{"formula": "ZrO2:(Al,Cl) in the polar Pca2₁ phase, 6.25% cation-site Al and 3.12% anion-site Cl", "case": "relaxed lattice parameters and positions (zero stress), one Zr30Al2O62Cl2 SQS, no configurational averaging", "xc": "r²SCAN+rVV10", "CN_eff(Cl)": 2.7, "average bond distance of Cl to its bonded neighbors [Å]": 2.411}